Calculated properties

When a pair made of an aluminum vacancy and a magnesium atom occupying an aluminum lattice site in wurtzite aluminum nitride (space group P63mc) (charge -1, spin 3/2, about Cs symmetry, nucleus: N with 3 Al at 1.84 Å, 3.23 Å from the atom with the most spin) is calculated with HSE06, the p-orbital spin population in the atom's PAW sphere is 0.239 electrons.
When a pair made of an yttrium atom occupying a zirconium lattice site and a niobium atom occupying a zirconium lattice site in monoclinic zirconium dioxide (space group P21/c) (charge +1, spin 1/2, about C1 symmetry, nucleus: O with 3 Zr at 2.07 to 2.19 Å, 2.68 Å from the atom with the most spin) is calculated with HSE06, the p-orbital spin population in the atom's PAW sphere is 0.056 electrons.
We ran HSE06 on Fe on Ga's site next to interstitial Li in wurtzite GaN (space group P63mc) (charge 0, spin 2, about Cs symmetry, nucleus: N with 1 Li at 1.89 Å, 3 Ga at 1.93 to 1.97 Å and 1 Fe at 2.15 Å, 2.15 Å from the atom with the most spin, mean of 2 alike) and found that its p-orbital spin population in the atom's PAW sphere is 0.024 electrons.
We ran HSE06 on a tungsten atom occupying an indium lattice site in IGZO (InGaZnO4) (space group P2/m) (Ga and Zn ordered in rows, charge +1, spin 1, on the In site with 6 O at a mean 2.19 Å, about C2h symmetry, nucleus: O with 1 Ga at 1.96 Å and 3 In at 2.19 to 2.23 Å, 3.94 Å from the atom with the most spin, mean of 4 alike) (remark: sensitive to the k-mesh) and found that its p-orbital spin population in the atom's PAW sphere is 0.003 electrons.
When a beryllium atom occupying an indium lattice site in bixbyite indium(III) oxide (space group Ia-3) (charge 0, spin 1/2, on the In site with 6 O at a mean 2.19 Å, about C1 symmetry, nucleus: O with 4 In at 2.16 to 2.28 Å, 2.62 Å from the atom with the most spin) is calculated with HSE06 (remark: a lower, rearranged state exists), the p-orbital spin population in the atom's PAW sphere is 0.082 electrons.
When a pair made of silicon on the hafnium site and a boron atom occupying a silicon lattice site in zircon-type hafnium silicate (charge -2, spin 1/2, about Cs symmetry, nucleus: O with 1 Si at 1.63 Å and 2 Hf at 2.08 to 2.34 Å, 4.71 Å from the atom with the most spin) is calculated with HSE06, the p-orbital spin population in the atom's PAW sphere is 0.004 electrons.
When a rhodium atom occupying an aluminum lattice site in alpha-aluminum oxide (charge +1, spin 1/2, about C1 symmetry, nucleus: O with 3 Al at 1.86 to 2.01 Å and 1 Rh at 1.95 Å, 1.95 Å from the atom with the most spin) is calculated with HSE06, the p-orbital spin population in the atom's PAW sphere is 0.043 electrons.
We ran HSE06 on a nickel atom occupying a titanium lattice site in tetragonal STO (charge -1, spin 1/2, about C1 symmetry, nucleus: O with 1 Ti at 1.84 Å, 1 Ni at 2.05 Å and 4 Sr at 2.66 to 2.76 Å, 2.05 Å from the atom with the most spin, mean of 2 alike) (remark: some of the distortion may be the host's own) and found that its p-orbital spin population in the atom's PAW sphere is 0.057 electrons.
We ran HSE06 on Be on B's site next to C on N's site in h-BN (space group P63/mmc) (at the measured lattice, charge 0, spin 1, about C2v symmetry, nucleus: Be with 2 N at 1.51 Å and 1 C at 1.76 Å, part of the defect, 1.76 Å from the atom with the most spin) (remark: the ground state is unsure) and found that its p-orbital spin population in the atom's PAW sphere is 0.111 electrons.
We ran HSE06 on Sc on Hf's site next to Sn on Hf's site in monoclinic HfO2 (space group P21/c) (charge 0, spin 1/2, about C1 symmetry, nucleus: O with 2 Hf at 2.02 to 2.10 Å and 1 Sc at 2.05 Å, 2.76 Å from the atom with the most spin) and found that its p-orbital spin population in the atom's PAW sphere is 0.027 electrons.
We ran HSE06 on a pair made of a germanium atom occupying an yttrium lattice site and a germanium atom occupying an yttrium lattice site in cubic yttria (charge -1, spin 1/2, on the Y site with 6 O at a mean 2.28 Å and the Y site with 6 O at a mean 2.28 Å, about C1 symmetry, nucleus: O with 1 Ge at 1.78 Å and 2 Y at 2.22 to 2.50 Å, 1.78 Å from the atom with the most spin) (remark: this charge is never the stable one) and found that its p-orbital spin population in the atom's PAW sphere is 0.087 electrons.
We ran HSE06 on Be on Ga's site next to Li on Ga's site in beta-Ga2O3 (space group C2/m) (charge -2, spin 1/2, on the Ga site with 4 O at a mean 1.84 Å and the Ga site with 6 O at a mean 2.00 Å, about C1 symmetry, nucleus: O with 1 Be at 1.66 Å and 2 Ga at 1.93 Å, 2.6 Å from the atom with the most spin) and found that its p-orbital spin population in the atom's PAW sphere is 0.037 electrons.
We ran HSE06 on a pair made of sodium at an interstitial site and a hafnium atom occupying a silicon lattice site in low quartz (silica) (charge 0, spin 1/2, about C1 symmetry, nucleus: O with 1 Si at 1.59 Å, 1 Hf at 2.03 Å and 1 Na at 2.25 Å, 2.03 Å from the atom with the most spin) (remark: this charge is never the stable one) and found that its p-orbital spin population in the atom's PAW sphere is 0.011 electrons.
When a copper atom occupying a germanium lattice site in rutile germania (charge +1, spin 2, about C2v symmetry, nucleus: O with 1 Cu at 1.98 Å and 2 Ge at 1.98 to 2.04 Å, 1.98 Å from the atom with the most spin, mean of 2 alike) is calculated with HSE06, the p-orbital spin population in the atom's PAW sphere is 0.776 electrons.
When a pair made of a nitrogen atom occupying an oxygen lattice site and a lithium atom occupying a zinc lattice site in zincite (zinc oxide) (charge -1, spin 1/2, about C3v symmetry, nucleus: Li with 3 O at 1.92 Å and 1 N at 2.32 Å, part of the defect, 2.32 Å from the atom with the most spin) is calculated with HSE06, the p-orbital spin population in the atom's PAW sphere is 0.003 electrons.
When a cobalt atom occupying a titanium lattice site in anatase titanium dioxide (charge +1, spin 1, about Cs symmetry, nucleus: O with 1 Co at 1.80 Å and 2 Ti at 2.20 to 2.40 Å, 1.8 Å from the atom with the most spin) is calculated with HSE06 (remark: a lower, rearranged state exists), the p-orbital spin population in the atom's PAW sphere is 0.746 electrons.
When a pair made of hydrogen at an interstitial site and a nitrogen atom occupying an arsenic lattice site in zinc-blende gallium arsenide (charge 0, spin 1/2, about C3v symmetry, nucleus: N with 1 H at 1.04 Å and 3 Ga at 2.05 Å, part of the defect, 3.23 Å from the atom with the most spin) is calculated with HSE06, the p-orbital spin population in the atom's PAW sphere is 0.046 electrons.
When a pair made of hydrogen at an interstitial site and a lanthanum atom occupying a zirconium lattice site in zirconium silicate (ZrSiO4) (space group I41/amd) (charge +2, spin 1, about C1 symmetry, nucleus: O with 1 Si at 1.64 Å and 2 Zr at 2.15 to 2.79 Å, with the most spin) is calculated with HSE06 (remark: the defect's images may have set the spin's place), the p-orbital spin population in the atom's PAW sphere is 0.543 electrons.
When a pair made of an oxygen interstitial and an yttrium atom occupying a lanthanum lattice site in A-lanthana (charge -1, spin 1/2, about Cs symmetry, nucleus: O with 1 O at 2.09 Å and 5 La at 2.35 to 3.22 Å, 2.09 Å from the atom with the most spin) is calculated with HSE06 (remark: this charge is never the stable one), the p-orbital spin population in the atom's PAW sphere is 0.358 electrons.
We ran HSE06 on a pair made of a magnesium vacancy and a lithium atom occupying a magnesium lattice site in periclase (magnesium oxide) (charge -1, spin 1, about C2v symmetry, nucleus: O with 4 Mg at 2.10 to 2.20 Å and 1 Li at 2.22 Å, with the most spin, mean of 2 alike) and found that its p-orbital spin population in the atom's PAW sphere is 0.646 electrons.
When a pair made of an oxygen vacancy and a lanthanum atom occupying a hafnium lattice site in HZO (HfZrO4) (space group Pc) (polar orthorhombic phase, Hf and Zr in alternate (001) planes, charge +2, spin 1/2, on the O site with 2 Hf and 1 Zr at a mean 2.11 Å, about C1 symmetry, nucleus: O with 2 Hf at 2.14 to 2.20 Å, 1 Zr at 2.28 Å and 1 O at 2.33 Å, with the most spin) is calculated with HSE06 (remark: the defect's images may have set the spin's place), the p-orbital spin population in the atom's PAW sphere is 0.535 electrons.
When Hf on Si's site next to Hf on Si's site in β-Si3N4 (space group P63/m) (charge -1, spin 1/2, about C1 symmetry, nucleus: N with 2 Si at 1.67 to 1.68 Å and 1 Hf at 2.02 Å, 2.02 Å from the atom with the most spin) is calculated with HSE06, the p-orbital spin population in the atom's PAW sphere is 0.017 electrons.